{"formula": "low-cristobalite SiO2(101) carrying 4.9 single (Q³) SiOH groups per 100 Å²", "case": "reaction O-Si(OMe)3* + H2O → O-Si(OH)(OMe)2* + MeOH (co-reactant's ligand exchange; following O-H* + Si(OMe)4 → O-Si(OMe)3* + MeOH; the grafted Si is bonded to one O of the surface), cell area 1.63 nm²", "xc": "transition-state theory on r²SCAN+rVV10", "remark": "this method missed its lab check on barriers; a higher saddle may lie on the way", "log10 k for the surface reaction of the adsorbed reactant (k in s⁻¹, 300 °C)": 1.7, "log10 k for the surface reaction of the adsorbed reactant (k in s⁻¹, 400 °C)": 3.0}
{"formula": "otherwise H-saturated Ge(001)(2×1)", "case": "reaction SiH2CH3* + H* → SiH2* + CH4(g) (elimination from an adsorbed fragment; the group's CH3 leaves with the other site's H) at the two atoms of one dimer (Ge-SiH2CH3 and Ge-H), 2.56 nm² supercell", "xc": "transition-state theory on RPBE//r²SCAN+rVV10", "remark": "not checked against measurements", "lg(k/s⁻¹), path start → TS, at 300 °C": -8.0, "lg(k/s⁻¹), path start → TS, at 400 °C": -4.9, "lg(k/s⁻¹), path start → TS, at 500 °C": -2.6}
{"formula": "β-Si3N4(0001) with 6.0 NH2 and 6.0 NH per nm²", "case": "etch step (*N)2(*NH)Si(NH2) + HI(g) → (*N)2(*NH)SiI + NH3(g) (HI replacing NH2), 1.50 nm² cell", "xc": "transition-state theory on HSE06-D3(BJ)//r²SCAN+rVV10", "remark": "r2SCAN+rVV10 missed its lab check on barriers; a higher saddle may lie on the way; the saddle covers only a later part of the step; the saddle may be that of another motion", "log10 k (k in s⁻¹) at 25 °C, starting from the adsorbed state": -20.7, "log10 k (k in s⁻¹) at 250 °C, starting from the adsorbed state": -5.9, "log10 k (k in s⁻¹) at 600 °C, starting from the adsorbed state": 2.1}
{"formula": "otherwise adsorbate-free Si(001)-(2×1) capped by one monolayer of Ge", "case": "reaction Ge2H5* → GeH2* + GeH3* (decomposition of an adsorbed fragment; the group's GeH3 moves to a surface Ge atom that is three or more bonds from its site, and its Ge atom bonds to a surface Ge atom that is bonded to its site) at the two atoms of one dimer (Ge-Ge2H5 and Ge-H), 2.36 nm² supercell", "xc": "transition-state theory on RPBE//r²SCAN+rVV10", "remark": "r2SCAN+rVV10 missed its lab check on barriers; a lower path may exist; other bonds change too; the reference surface relaxed to a lower form", "log k (base 10, s⁻¹), 400 °C": -1.4}